Task: estimate the HISS result for AlZn2AgSe4 (space group I-42m).
Answer: calculated max. energy gap near EF 2.641 eV and calculated gap between the highest occupied and lowest unoccupied levels 2.641 eV

Task: estimate the r²SCAN+D3(BJ) result for In8Te3Se3S2 (space group Pm).
Answer: calculated max. energy gap near EF 0.830 eV and calculated gap between the highest occupied and lowest unoccupied levels 0.830 eV